DFT results

In3AlNAs3 (P3m1), -1.2% biaxial strain in the (0001) plane
functional: PET-OMat-S (machine-learned potential)
average volume per atom: 24.0 Å^3/atom

Au$_5$InS$_4$ (P$\bar{1}$), in the unit cell of Au$_5$BiS$_4$
functional: HSE
calculated band gap: 0.39 eV

Cd$_3$MgS$_3$Se (P4/mmm)
functional: r²SCAN
strong-absorption edge at α = 10 × 10⁴ cm⁻¹: 3.005 eV
589 nm reflectivity: 25.23 %
refractive index at a wavelength of 589 nm: 3.015
imaginary part of the refractive index at 589 nm: 0.090
refractive index at a wavelength of 193 nm: 1.839
imaginary part of the refractive index at 193 nm: 1.859

pyrite-type tin dioxide, +3.38% [110]/[001] shear strain
functional: AM05
calculated band gap: 0.76 eV
experiment: unstrained SnO2 (phase not stated): band gap = 3.6 eV (macroscopic bulk)

B$_2$Pt$_2$Y (Fddd)
functional: r²SCAN
average volume per atom: 15.2 Å^3/atom

AuGa$_6$La (P4/mmm)
functional: GGA-PBEsol
formation energy from the elements: -0.46 eV per atom

C6F4Br2 (P21/c)
functional: r2SCAN+D3(BJ)
hole effective mass (harmonic mean over directions): 2.331 m_e

Ir$_2$W$_3$Zr$_3$ (Pmm2)
functional: GGA-PBEsol
formation energy from the elements: -0.24 eV per atom

carbon dioxide (CO$_2$) (Pbcn), at 0.5 GPa
functional: DFT-LDA
hole effective mass (harmonic mean over directions): 2.314 m_e

AlBGaP$_3$ (Imm2)
functional: EV93
hole effective mass (harmonic mean over directions): 0.309 m_e

AgAl$_3$Pr (I4mm)
functional: BEEF-vdW
net magnetization: 0.47 μB per atom

Ag$_5$Ti$_2$ (I4/mmm)
functional: EAM (force field)
elastic stiffness constant C$_{44}$: 47.40 GPa
VRH Poisson's ratio: 0.364
isotropic aggregate V$_P$: 3.994 km s⁻¹
aggregate shear-wave velocity V$_S$: 1.848 km s⁻¹
θ$_D$ from the mean sound velocity: 239.0 K

AsCaO$_3$ (R$\bar{3}$)
functional: GGA-PBEsol
remark: doubtful
hole effective mass (harmonic mean over directions): 1.118 m_e

Ra$_4$SrTe$_5$ (R$\bar{3}$m)
functional: GGA-PBEsol
formation energy from the elements: -1.66 eV per atom

AlGa$_3$Se$_3$Te (P3m1), under biaxial strain of +1.5% in the (0001) plane
functional: r2SCAN+D3(BJ)
calculated band gap: 0.59 eV

magnesium germanium nitride (MgGeN$_2$) (R$\bar{3}$m), uniaxial [1$\bar{1}$00] strain of +0.5%
functional: HSE
average volume per atom: 9.4 Å^3/atom

AgAl$_3$CoNi (I4/mmm), I4/mmm-ordered, unlike-pair fraction 100%
functional: DFT-LDA
remark: doubtful: it includes the strain energy of another functional's geometry
formation energy from the elements: -0.48 eV per atom

AlPt$_2$SiZn$_4$ (P$\bar{6}$m2)
functional: r²SCAN
formation energy from the elements: -0.49 eV per atom

ordered In$_{0.5}$Al$_{0.5}$Te (Cm)
functional: MACE-MPA-0 (machine-learned potential)
bulk modulus B: 16 GPa

PbCd5Se4Te2 (P3m1)
functional: GGA-PBEsol
hole effective mass (harmonic mean over directions): 0.282 m_e

Cd$_3$SSe$_3$TeZn$_2$ (Cm)
functional: HSE
average volume per atom: 26.8 Å^3/atom

Li$_7$Pt (Fm$\bar{3}$m), under biaxial strain of +1% in the (001) plane
functional: HSE
remark: doubtful: the k-mesh, or the interpolation on it, may be too coarse
density of states within about 0.2 eV of the Fermi energy: 0.250 states/eV per atom

holmium polonide (HoPo) (I4/mmm), (001) plane strained biaxially by +3%, remaining dimensions unchanged
functional: DFT-LDA
density of states within about 0.4 eV of the Fermi energy: 5.044 states/eV per atom
largest atomic spin magnetic moment: 3.296 μ_B

ordered BBr$_{1.5}$I$_{1.5}$ (Pm), at 2 GPa
functional: rev-vdW-DF2
calculated E$_g$^dir: 2.591 eV

GeNi$_3$Pd$_3$Si$_5$ (P4mm)
functional: GGA-PBEsol
formation energy from the elements: -0.50 eV per atom

O$_9$V$_4$ (Pnma), uniaxial [010] strain of +0.5%
functional: r²SCAN
spin polarisation near the Fermi level: 92.89 %
largest atomic spin magnetic moment: 0.992 μ_B
energy difference ΔE with respect to the unstrained lattice: 0.247 meV per atom
σ (uniaxial, tension positive): 1.423 GPa

Pt$_2$S$_3$Se$_3$Ta (P3m1)
functional: r2SCAN+D3(BJ)
formation energy from the elements: -0.65 eV per atom

PbSeTeZn (P2/m)
functional: optPBE-vdW
remark: doubtful: it includes the strain energy of another functional's geometry
formation energy from the elements: -0.35 eV per atom

CrGd$_2$O$_6$ (I$\bar{4}$2m), in the unit cell of Gd$_2$MoO$_6$
functional: r²SCAN
net magnetization: 1.56 μB per atom

lead iron tantalate (Pb$_2$FeTaO$_6$) (P4/mmm)
functional: MS2
remark: not the ground state; doubtful
average volume per atom: 12.3 Å^3/atom

Fe$_7$Ni (Pmmm)
functional: HSE
formation energy from the elements: -0.09 eV per atom

ScPt2Ga (P4/mmm)
functional: rMS-RPBEl
density of states within about 0.2 eV of the Fermi energy: 0.333 states/eV per atom